1. cubic zirconium trialuminide, (111) surface, 7.1 Å thin film: r²SCAN γ_surf 1.24 J/m2
2. MoW3S4Se4 (Pm): rev-vdW-DF2 absorption edge at α = 10 μm⁻¹ 1.883 eV, reflectance R at λ = 589 nm 43.56 %, optical constant n at 589 nm 4.775, k at 589 nm 0.704, optical constant n at 193 nm 1.697, k at 193 nm 2.335